Simulation summary

LaY3Lu4O12 (space group #6) | DFT-r2SCAN (remark: doubtful) | electron band mass 2.63 m_0
K2Pd3Se4 (space group Fmmm) | HISS | electron band mass 0.55 m_0
SrHN (space group Cmcm) | optB88-vdW | electron band mass 0.31 m_0
ScTaO4 (space group #65) | DFT-r2SCAN (remark: doubtful) | electron band mass 0.86 m_0
Hf2TeS3Cl4 (space group #8) | DFT (LDA) (remark: doubtful) | electron band mass 0.94 m_0
Li4Ba2AsP3 (space group #38) | DFT-HSE06 | electron band mass 0.38 m_0
LaYLu2O6 (space group #31) | DFT-r2SCAN (remark: doubtful) | electron band mass 4.49 m_0
SnGeBi2Se5 (space group #8) | SCAN+rVV10 (remark: doubtful: the gap is so narrow that the bands may be inverted) | electron band mass 0.14 m_0
PbAt2 (space group #166) | rev-vdW-DF2 | electron band mass 0.20 m_0
Ga2BP3 (space group #156) | GLLB-SC (remark: doubtful) | electron band mass 0.25 m_0
As2OSeS (space group #12) | rev-vdW-DF2 | electron band mass 0.32 m_0
HgZn4STe4 (space group Imm2) | SOGGA | electron band mass 0.06 m_0
Sr3MgC8 (space group #8) | r²SCAN+D4 | electron band mass 0.60 m_0
Zr2SO3I4 (space group #1) | r²SCAN+D3(BJ) | electron band mass 2.08 m_0
Bi2S2Te (space group R-3m) | PBEsol+D3(BJ) | electron band mass 0.18 m_0
BeNaAgSiSe4 (space group #82) | DFT-PBEsol | electron band mass 0.16 m_0
Au2BrI (space group P42cm), sheet, 2 layers | optB88-vdW | electron band mass 1.05 m_0
MgAgInSe3 (space group #8) | DFT-r2SCAN | electron band mass 0.13 m_0
HfZrCl8 (space group P2) | r²SCAN+D3(BJ) (remark: doubtful) | electron band mass 6.00 m_0
CdBr2 (space group #166) | HSE06+D3 | electron band mass 0.29 m_0
BaAu2SnSe2S2 (space group #5) | mBJ | electron band mass 0.62 m_0
Ga3AlBAs5 (space group #8) | DFT-r2SCAN | electron band mass 0.30 m_0
Ag3AuIn4O8 (space group #166) | DFT (LDA) | electron band mass 0.82 m_0
Li2HgSnS3Te (space group #8) | DFT (LDA) | electron band mass 0.16 m_0